Q: What does hybrid DFT (HSE06) give for a rhenium atom occupying an aluminum lattice site in luzonite-type Ga$_{0.75}$Al$_{0.25}$As (atomically ordered alloy)?
A: The d$_{min}$(Re–As), q = +1 is 2.40 Å, the off-center displacement of Re (charge state +1) is 0.01 Å, the d$_{min}$(Re–As), q = 0 is 2.40 Å, the off-center displacement of Re (charge state 0) is 0.01 Å, the d$_{min}$(Re–As), q = -1 is 2.39 Å and the off-center displacement of Re (charge state -1) is 0.13 Å.